Relaxed structures from a DFT study of Rh(Me-amd)(CO)2 adsorbed on Rh(111) precovered with 10.2 O per nm²

They can include metastable forms and reference structures, such as a clean host or a free molecule. Learned potentials proposed many of the starting structures, and made any amorphous part.

A slab (C6H9N2O18Rh101), relaxed in rev-vdW-DF2 with the first 50 atoms held:
136
Lattice="13.4753 0 0 -6.7377 11.67 0 0 0 25" pbc="T T F"
Rh 0 1.556 6
Rh 2.695 1.556 6
Rh 5.39 1.556 6
Rh 8.085 1.556 6
Rh 10.78 1.556 6
Rh -1.347 3.89 6
Rh 1.348 3.89 6
Rh 4.043 3.89 6
Rh 6.738 3.89 6
Rh 9.433 3.89 6
Rh -2.695 6.224 6
Rh 0 6.224 6
Rh 2.695 6.224 6
Rh 5.39 6.224 6
Rh 8.085 6.224 6
Rh -4.043 8.558 6
Rh -1.347 8.558 6
Rh 1.348 8.558 6
Rh 4.043 8.558 6
Rh 6.738 8.558 6
Rh -5.39 10.892 6
Rh -2.695 10.892 6
Rh 0 10.892 6
Rh 2.695 10.892 6
Rh 5.39 10.892 6
Rh 1.348 0.778 8.2
Rh 4.043 0.778 8.2
Rh 6.738 0.778 8.2
Rh 9.433 0.778 8.2
Rh 12.128 0.778 8.2
Rh 0 3.112 8.2
Rh 2.695 3.112 8.2
Rh 5.39 3.112 8.2
Rh 8.085 3.112 8.2
Rh 10.78 3.112 8.2
Rh -1.347 5.446 8.2
Rh 1.348 5.446 8.2
Rh 4.043 5.446 8.2
Rh 6.738 5.446 8.2
Rh 9.433 5.446 8.2
Rh -2.695 7.78 8.2
Rh 0 7.78 8.2
Rh 2.695 7.78 8.2
Rh 5.39 7.78 8.2
Rh 8.085 7.78 8.2
Rh -4.043 10.114 8.2
Rh -1.347 10.114 8.2
Rh 1.348 10.114 8.2
Rh 4.043 10.114 8.2
Rh 6.738 10.114 8.2
Rh -2.682 9.334 10.339
Rh -0.013 9.337 10.338
Rh 2.686 9.333 10.349
Rh -0.003 0.004 10.399
Rh 2.685 0.012 10.375
Rh 5.38 -0.001 10.355
Rh 8.093 0.007 10.365
Rh 10.789 0.017 10.364
Rh -1.338 2.344 10.378
Rh 1.336 2.342 10.382
Rh 4.044 2.317 10.386
Rh 6.738 2.311 10.402
Rh 9.431 2.332 10.402
Rh -2.684 4.67 10.377
Rh -0.002 4.666 10.414
Rh 2.692 4.665 10.383
Rh 5.382 4.663 10.351
Rh 8.085 4.653 10.361
Rh -4.04 7.002 10.381
Rh -1.349 6.983 10.387
Rh 1.344 6.984 10.361
Rh 4.052 6.997 10.379
Rh 6.739 7 10.354
Rh -5.384 9.339 10.381
Rh 5.39 9.338 10.369
Rh 6.727 3.85 12.522
Rh 1.328 8.635 12.497
Rh -2.639 10.917 12.541
Rh 0.001 10.922 12.487
Rh 2.617 10.895 12.521
Rh 10.719 1.523 12.595
Rh 2.75 1.569 12.617
Rh 4.133 3.889 12.58
Rh 9.33 3.882 12.594
Rh 8.025 6.224 12.57
Rh 2.748 6.268 12.588
Rh 3.965 8.535 12.607
Rh 6.756 8.483 12.583
Rh -4.029 8.591 12.597
Rh -1.306 8.642 12.628
Rh 8.107 1.54 12.679
Rh 5.33 10.82 12.736
Rh -5.395 10.881 12.742
Rh 0.001 1.548 12.777
Rh 5.388 1.498 12.816
Rh -1.378 3.911 12.777
Rh 1.396 3.94 12.784
Rh -2.745 6.237 12.781
Rh 0.032 6.311 12.829
Rh 5.378 6.221 12.925
O 2.839 3.123 13.847
O 10.624 3.056 13.842
O -2.698 7.891 13.847
O -3.921 10.156 13.83
O 1.459 0.787 13.888
O 12.013 0.757 13.869
O 0.007 3.124 13.921
O 5.5 4.484 13.934
O 9.254 5.401 13.872
O -1.37 5.488 13.94
O 1.489 5.552 13.914
O 0.117 8.022 13.901
O 6.716 9.972 13.873
O 3.832 10.09 13.862
O 3.912 7.095 13.969
O 6.874 7.054 13.952
C 5.111 1.65 14.751
Rh 6.531 0.167 14.927
N 8.166 1.499 14.866
H 7.304 3.418 15.115
C -1.43 10.515 15.465
C 8.943 0.555 15.585
C 8.068 2.791 15.586
H 9.027 3.329 15.558
O 4.613 2.208 15.653
N 1.549 11.1 15.655
H 10.675 1.783 15.878
H 1.437 9.036 15.921
H 10.929 0.036 16.125
O -2.063 9.762 16.058
H 3.061 9.737 16.182
C 10.222 0.866 16.27
C 1.984 9.894 16.333
H 7.777 2.615 16.636
H 10.048 0.976 17.354
H 1.772 9.969 17.412

A slab (C6H9N2O18Rh101, net moment 0.4 μB), relaxed in rev-vdW-DF2 with the first 50 atoms held:
136
Lattice="13.4753 0 0 -6.7377 11.67 0 0 0 25" pbc="T T F"
Rh 0 1.556 6
Rh 2.695 1.556 6
Rh 5.39 1.556 6
Rh 8.085 1.556 6
Rh 10.78 1.556 6
Rh -1.347 3.89 6
Rh 1.348 3.89 6
Rh 4.043 3.89 6
Rh 6.738 3.89 6
Rh 9.433 3.89 6
Rh -2.695 6.224 6
Rh 0 6.224 6
Rh 2.695 6.224 6
Rh 5.39 6.224 6
Rh 8.085 6.224 6
Rh -4.043 8.558 6
Rh -1.347 8.558 6
Rh 1.348 8.558 6
Rh 4.043 8.558 6
Rh 6.738 8.558 6
Rh -5.39 10.892 6
Rh -2.695 10.892 6
Rh 0 10.892 6
Rh 2.695 10.892 6
Rh 5.39 10.892 6
Rh 1.348 0.778 8.2
Rh 4.043 0.778 8.2
Rh 6.738 0.778 8.2
Rh 9.433 0.778 8.2
Rh 12.128 0.778 8.2
Rh 0 3.112 8.2
Rh 2.695 3.112 8.2
Rh 5.39 3.112 8.2
Rh 8.085 3.112 8.2
Rh 10.78 3.112 8.2
Rh -1.347 5.446 8.2
Rh 1.348 5.446 8.2
Rh 4.043 5.446 8.2
Rh 6.738 5.446 8.2
Rh 9.433 5.446 8.2
Rh -2.695 7.78 8.2
Rh 0 7.78 8.2
Rh 2.695 7.78 8.2
Rh 5.39 7.78 8.2
Rh 8.085 7.78 8.2
Rh -4.043 10.114 8.2
Rh -1.347 10.114 8.2
Rh 1.348 10.114 8.2
Rh 4.043 10.114 8.2
Rh 6.738 10.114 8.2
Rh 8.091 0.005 10.339
Rh -1.351 7.012 10.333
Rh 4.048 6.987 10.341
Rh -0.001 0.01 10.351
Rh -1.344 2.339 10.391
Rh 1.352 2.333 10.396
Rh 6.73 2.349 10.397
Rh 9.431 2.322 10.355
Rh 4.044 2.35 10.415
Rh 10.772 4.649 10.366
Rh 0.009 4.683 10.362
Rh 2.696 4.669 10.359
Rh 5.39 4.681 10.359
Rh 8.08 4.67 10.356
Rh 1.354 6.998 10.422
Rh 6.73 7 10.372
Rh 9.424 6.999 10.398
Rh -5.382 9.34 10.377
Rh -2.686 9.346 10.354
Rh -0.005 9.346 10.379
Rh 2.693 9.323 10.353
Rh 5.388 9.334 10.374
Rh -4.048 11.664 10.366
Rh -1.347 11.663 10.375
Rh 4.05 11.665 10.38
Rh -2.713 6.219 12.525
Rh 4.025 8.515 12.518
Rh -3.99 8.551 12.547
Rh 2.735 10.857 12.538
Rh 2.731 1.539 12.611
Rh 10.729 1.539 12.585
Rh 5.405 1.551 12.638
Rh 8.099 1.565 12.632
Rh -1.379 3.937 12.619
Rh 1.365 3.92 12.59
Rh 9.446 3.854 12.616
Rh 8.141 6.282 12.644
Rh 6.756 8.534 12.581
Rh 1.363 8.56 12.639
Rh 5.327 10.811 12.63
Rh 4.042 3.886 12.668
Rh 6.704 3.916 12.652
Rh 2.692 6.249 12.693
Rh -0.044 6.263 12.671
Rh -1.369 8.61 12.715
Rh -2.692 10.846 12.697
Rh -5.422 10.86 12.653
Rh 0.05 10.908 12.696
Rh -0.045 1.552 12.781
Rh 5.384 6.254 13.123
O 8.164 4.703 13.823
O 11.963 0.694 13.901
O 1.408 0.766 13.858
O 4.055 0.793 13.882
O 6.764 0.842 13.888
O 9.478 2.302 13.902
O -0.009 3.209 13.853
O 2.638 4.64 13.89
O -1.486 5.498 13.873
O 0.019 7.807 13.888
O -2.802 9.278 13.949
O 6.687 10.032 13.868
O 1.499 10.135 13.87
O 5.382 4.441 14.005
O 6.944 7.147 13.975
O 3.869 7.235 13.984
H 10.859 3.503 15.771
H 1.992 2.474 15.896
H -5.456 10.465 16.056
H -1.051 4.24 16.2
Rh 11.603 0.194 16.339
H 2.251 0.263 16.354
C 9.733 0.36 16.373
O 4.693 8.851 16.417
C 4.727 9.998 16.359
N 0.156 0.475 16.543
O 8.596 0.482 16.466
N -1.216 2.149 16.497
C -1.782 3.47 16.487
H 0.953 3.78 16.511
C 0.077 1.815 16.567
C 1.246 2.736 16.66
C -5.376 11.37 16.674
H 11.282 3.72 17.482
H 1.729 2.64 17.645
H -5.235 11.051 17.723

A slab (C6H9N2O18Rh101), relaxed in rev-vdW-DF2 with the first 50 atoms held:
136
Lattice="13.4753 0 0 -6.7377 11.67 0 0 0 25" pbc="T T F"
Rh 0 1.556 6
Rh 2.695 1.556 6
Rh 5.39 1.556 6
Rh 8.085 1.556 6
Rh 10.78 1.556 6
Rh -1.347 3.89 6
Rh 1.348 3.89 6
Rh 4.043 3.89 6
Rh 6.738 3.89 6
Rh 9.433 3.89 6
Rh -2.695 6.224 6
Rh 0 6.224 6
Rh 2.695 6.224 6
Rh 5.39 6.224 6
Rh 8.085 6.224 6
Rh -4.043 8.558 6
Rh -1.347 8.558 6
Rh 1.348 8.558 6
Rh 4.043 8.558 6
Rh 6.738 8.558 6
Rh -5.39 10.892 6
Rh -2.695 10.892 6
Rh 0 10.892 6
Rh 2.695 10.892 6
Rh 5.39 10.892 6
Rh 1.348 0.778 8.2
Rh 4.043 0.778 8.2
Rh 6.738 0.778 8.2
Rh 9.433 0.778 8.2
Rh 12.128 0.778 8.2
Rh 0 3.112 8.2
Rh 2.695 3.112 8.2
Rh 5.39 3.112 8.2
Rh 8.085 3.112 8.2
Rh 10.78 3.112 8.2
Rh -1.347 5.446 8.2
Rh 1.348 5.446 8.2
Rh 4.043 5.446 8.2
Rh 6.738 5.446 8.2
Rh 9.433 5.446 8.2
Rh -2.695 7.78 8.2
Rh 0 7.78 8.2
Rh 2.695 7.78 8.2
Rh 5.39 7.78 8.2
Rh 8.085 7.78 8.2
Rh -4.043 10.114 8.2
Rh -1.347 10.114 8.2
Rh 1.348 10.114 8.2
Rh 4.043 10.114 8.2
Rh 6.738 10.114 8.2
Rh 5.381 4.656 10.33
Rh 6.744 7.001 10.343
Rh -2.679 9.335 10.339
Rh 2.676 9.335 10.339
Rh -0.001 0.004 10.386
Rh 2.689 0.011 10.372
Rh 8.093 0.003 10.366
Rh 10.787 0.016 10.364
Rh -1.337 2.346 10.375
Rh 1.34 2.346 10.375
Rh 4.046 2.318 10.387
Rh 6.737 2.31 10.398
Rh 9.429 2.333 10.4
Rh -2.686 4.671 10.378
Rh -0.001 4.667 10.411
Rh 2.69 4.677 10.393
Rh 8.085 4.653 10.364
Rh -4.04 7.002 10.382
Rh -1.349 6.985 10.386
Rh 1.338 6.99 10.355
Rh 4.059 6.99 10.407
Rh -5.388 9.337 10.379
Rh -0.001 9.328 10.382
Rh 5.383 9.335 10.376
Rh -1.353 11.664 10.357
Rh 6.722 3.839 12.53
Rh -2.635 10.92 12.542
Rh 0.006 10.915 12.494
Rh 2.624 10.93 12.54
Rh 10.718 1.541 12.589
Rh 2.757 1.567 12.611
Rh 4.113 3.906 12.575
Rh 9.318 3.892 12.6
Rh 8.02 6.244 12.585
Rh 2.75 6.267 12.638
Rh 6.719 8.48 12.588
Rh -4.051 8.593 12.595
Rh -1.347 8.634 12.618
Rh 1.352 8.637 12.632
Rh 4.032 8.566 12.592
Rh 8.094 1.553 12.674
Rh 5.391 6.188 12.682
Rh -5.379 10.882 12.725
Rh 5.368 10.862 12.703
Rh 5.387 1.501 12.808
Rh 0.009 1.554 12.759
Rh -1.39 3.906 12.767
Rh 1.384 3.92 12.762
Rh -2.765 6.234 12.79
Rh 0.01 6.304 12.843
O 2.835 3.119 13.842
O 10.613 3.063 13.842
O 3.894 10.149 13.825
O -3.918 10.158 13.827
O 1.459 0.787 13.879
O 12.021 0.774 13.858
O 0.002 3.124 13.909
O 5.463 4.579 13.884
O 9.233 5.409 13.886
O -1.387 5.473 13.941
O 1.475 5.502 13.909
O 6.723 7.021 13.914
O 2.741 7.822 13.857
O -2.727 7.89 13.853
O 0.002 8.006 13.906
O 6.727 9.983 13.861
C 5.122 1.68 14.742
Rh 6.536 0.191 14.928
N 8.159 1.536 14.864
H 7.287 3.453 15.094
C -1.419 10.535 15.468
C 8.944 0.603 15.588
O 4.637 2.254 15.641
C 8.049 2.831 15.577
H 9.004 3.373 15.558
N 1.562 11.141 15.66
H 10.66 1.852 15.886
H 1.442 9.087 16.003
H 10.937 0.106 16.118
O -2.05 9.778 16.058
H 3.081 9.774 16.151
C 10.22 0.926 16.272
C 2.015 9.952 16.357
H 7.744 2.659 16.624
H 10.048 1.024 17.358
H 1.866 10.067 17.443

A slab (C6H9N2O18Rh101), relaxed in rev-vdW-DF2 with the first 50 atoms held:
136
Lattice="13.4753 0 0 -6.7377 11.67 0 0 0 25" pbc="T T F"
Rh 0 1.556 6
Rh 2.695 1.556 6
Rh 5.39 1.556 6
Rh 8.085 1.556 6
Rh 10.78 1.556 6
Rh -1.347 3.89 6
Rh 1.348 3.89 6
Rh 4.043 3.89 6
Rh 6.738 3.89 6
Rh 9.433 3.89 6
Rh -2.695 6.224 6
Rh 0 6.224 6
Rh 2.695 6.224 6
Rh 5.39 6.224 6
Rh 8.085 6.224 6
Rh -4.043 8.558 6
Rh -1.347 8.558 6
Rh 1.348 8.558 6
Rh 4.043 8.558 6
Rh 6.738 8.558 6
Rh -5.39 10.892 6
Rh -2.695 10.892 6
Rh 0 10.892 6
Rh 2.695 10.892 6
Rh 5.39 10.892 6
Rh 1.348 0.778 8.2
Rh 4.043 0.778 8.2
Rh 6.738 0.778 8.2
Rh 9.433 0.778 8.2
Rh 12.128 0.778 8.2
Rh 0 3.112 8.2
Rh 2.695 3.112 8.2
Rh 5.39 3.112 8.2
Rh 8.085 3.112 8.2
Rh 10.78 3.112 8.2
Rh -1.347 5.446 8.2
Rh 1.348 5.446 8.2
Rh 4.043 5.446 8.2
Rh 6.738 5.446 8.2
Rh 9.433 5.446 8.2
Rh -2.695 7.78 8.2
Rh 0 7.78 8.2
Rh 2.695 7.78 8.2
Rh 5.39 7.78 8.2
Rh 8.085 7.78 8.2
Rh -4.043 10.114 8.2
Rh -1.347 10.114 8.2
Rh 1.348 10.114 8.2
Rh 4.043 10.114 8.2
Rh 6.738 10.114 8.2
Rh -0.005 4.682 10.336
Rh 2.708 9.337 10.349
Rh 0 0.008 10.375
Rh 2.693 0 10.391
Rh 8.081 0.011 10.376
Rh 1.355 2.346 10.37
Rh 4.043 2.33 10.354
Rh 6.727 2.34 10.355
Rh 9.432 2.334 10.393
Rh 12.122 2.32 10.363
Rh -2.694 4.665 10.376
Rh 2.712 4.659 10.413
Rh 5.397 4.667 10.367
Rh 8.083 4.682 10.368
Rh -4.032 7.012 10.358
Rh -1.345 7.004 10.36
Rh 1.341 7.012 10.367
Rh 4.039 6.982 10.367
Rh 6.739 7.004 10.395
Rh -2.697 9.325 10.363
Rh 0.002 9.336 10.389
Rh 5.386 9.328 10.38
Rh 8.07 9.346 10.372
Rh -1.355 11.663 10.385
Rh 4.038 11.665 10.383
Rh -1.385 3.848 12.531
Rh 10.751 1.493 12.624
Rh -0.066 1.578 12.636
Rh 2.722 1.611 12.595
Rh 5.314 1.555 12.63
Rh 8.085 1.594 12.636
Rh 9.493 3.845 12.619
Rh 1.324 3.917 12.637
Rh -2.614 6.203 12.631
Rh 2.679 6.186 12.631
Rh 5.383 6.164 12.613
Rh 8.128 6.206 12.614
Rh -4.027 8.546 12.62
Rh -1.335 8.477 12.647
Rh 1.358 8.581 12.622
Rh 4.044 8.556 12.626
Rh -2.683 10.87 12.614
Rh 2.753 10.924 12.582
Rh 5.302 10.928 12.574
Rh 4.057 3.886 12.696
Rh 6.756 3.937 12.665
Rh -0.015 6.242 12.68
Rh -5.433 10.938 12.746
Rh 0.028 10.905 12.719
Rh 6.718 8.551 12.768
O 1.359 0.904 13.838
O 6.7 0.854 13.844
O -0.097 3.168 13.835
O 9.514 5.412 13.836
O 2.686 7.763 13.831
O -1.358 10.046 13.848
O -4.005 10.111 13.847
O 3.99 2.328 13.938
O 8.128 3.13 13.882
O 5.399 4.693 13.931
O 1.346 5.437 13.896
O 5.326 7.703 13.865
O 8.144 7.717 13.864
O 1.478 10.153 13.859
O 6.562 10.206 13.88
O -1.351 6.976 13.972
Rh 10.712 0.926 15.559
C 3.857 10.713 15.679
N 11.342 2.86 15.825
C 8.862 1.121 15.881
N 12.727 1.169 15.886
H 9.724 4.174 15.895
H -2.168 4.97 15.881
O 3.848 9.606 15.979
H 7.015 11.026 15.985
C -0.916 2.457 16.217
C 10.749 4.103 16.274
H 1.273 0.778 16.352
O 7.836 1.258 16.377
C 0.275 0.332 16.483
H -0.027 4.351 16.644
H 1.095 2.967 16.729
C 0.072 3.301 16.945
H 10.725 4.174 17.376
H 0.093 0.179 17.562
H -0.087 3.237 18.034

A slab (C6H9N2O18Rh101, net moment 0.4 μB), relaxed in rev-vdW-DF2 with the first 50 atoms held:
136
Lattice="13.4753 0 0 -6.7377 11.67 0 0 0 25" pbc="T T F"
Rh 0 1.556 6
Rh 2.695 1.556 6
Rh 5.39 1.556 6
Rh 8.085 1.556 6
Rh 10.78 1.556 6
Rh -1.347 3.89 6
Rh 1.348 3.89 6
Rh 4.043 3.89 6
Rh 6.738 3.89 6
Rh 9.433 3.89 6
Rh -2.695 6.224 6
Rh 0 6.224 6
Rh 2.695 6.224 6
Rh 5.39 6.224 6
Rh 8.085 6.224 6
Rh -4.043 8.558 6
Rh -1.347 8.558 6
Rh 1.348 8.558 6
Rh 4.043 8.558 6
Rh 6.738 8.558 6
Rh -5.39 10.892 6
Rh -2.695 10.892 6
Rh 0 10.892 6
Rh 2.695 10.892 6
Rh 5.39 10.892 6
Rh 1.348 0.778 8.2
Rh 4.043 0.778 8.2
Rh 6.738 0.778 8.2
Rh 9.433 0.778 8.2
Rh 12.128 0.778 8.2
Rh 0 3.112 8.2
Rh 2.695 3.112 8.2
Rh 5.39 3.112 8.2
Rh 8.085 3.112 8.2
Rh 10.78 3.112 8.2
Rh -1.347 5.446 8.2
Rh 1.348 5.446 8.2
Rh 4.043 5.446 8.2
Rh 6.738 5.446 8.2
Rh 9.433 5.446 8.2
Rh -2.695 7.78 8.2
Rh 0 7.78 8.2
Rh 2.695 7.78 8.2
Rh 5.39 7.78 8.2
Rh 8.085 7.78 8.2
Rh -4.043 10.114 8.2
Rh -1.347 10.114 8.2
Rh 1.348 10.114 8.2
Rh 4.043 10.114 8.2
Rh 6.738 10.114 8.2
Rh 8.089 0.014 10.337
Rh 2.683 4.666 10.348
Rh 5.374 4.664 10.35
Rh 4.051 6.992 10.34
Rh -0.006 0.009 10.354
Rh 1.343 2.331 10.399
Rh 4.035 2.325 10.387
Rh 6.734 2.341 10.389
Rh 9.431 2.338 10.358
Rh 12.124 2.334 10.394
Rh -2.691 4.659 10.364
Rh 0.01 4.681 10.36
Rh 8.092 4.67 10.368
Rh -4.04 7.009 10.402
Rh -1.358 7.014 10.373
Rh 1.358 6.999 10.41
Rh 6.745 7.005 10.389
Rh -5.381 9.343 10.367
Rh -2.694 9.338 10.38
Rh -0.009 9.347 10.376
Rh 2.697 9.321 10.36
Rh 5.393 9.334 10.388
Rh -4.047 11.658 10.366
Rh -1.345 11.661 10.379
Rh 4.046 11.668 10.381
Rh 4.016 3.877 12.55
Rh 6.651 3.906 12.545
Rh 4.039 8.524 12.535
Rh 2.72 10.86 12.532
Rh 2.715 1.543 12.608
Rh 8.083 1.637 12.645
Rh 10.69 1.552 12.619
Rh 9.44 3.832 12.635
Rh -1.33 3.894 12.607
Rh 1.383 3.929 12.636
Rh -2.711 6.226 12.606
Rh 0.032 6.292 12.627
Rh 1.37 8.582 12.626
Rh 6.738 8.553 12.604
Rh 5.398 1.617 12.657
Rh 2.695 6.226 12.722
Rh 5.351 6.239 12.663
Rh -3.988 8.589 12.666
Rh -1.371 8.613 12.68
Rh -5.421 10.87 12.661
Rh -2.682 10.885 12.676
Rh 0.052 10.94 12.666
Rh 5.294 10.853 12.653
Rh -0.043 1.543 12.808
Rh 8.053 6.176 12.78
O -1.331 5.473 13.807
O 11.955 0.735 13.89
O 1.413 0.759 13.869
O 4.059 0.82 13.874
O 6.761 0.858 13.88
O 0.014 3.197 13.88
O 2.779 4.59 13.908
O 6.614 5.321 13.903
O 9.482 5.373 13.88
O 4.033 7.139 13.916
O 0.026 7.827 13.913
O 8.098 7.837 13.867
O 6.645 10.066 13.854
O 1.482 10.152 13.868
O 9.43 2.324 13.957
O -2.68 9.364 13.976
H 9.631 6.637 15.931
H 0.764 4.184 16.029
H 10.561 4.639 16.097
H -3.504 8.372 16.148
H 2.005 5.448 16.193
H -1.35 3.805 16.288
N -1.857 7.135 16.445
Rh -0.085 8.177 16.361
C -0.665 9.961 16.385
O -1.057 11.038 16.447
C -1.267 5.933 16.527
N 0.057 6.119 16.495
C -3.277 7.369 16.529
C 1.708 8.73 16.464
C 1.053 5.083 16.597
O 2.813 9.024 16.566
C -1.972 4.628 16.661
H -3.629 7.307 17.575
H -2.208 4.432 17.72
H 1.218 4.79 17.65
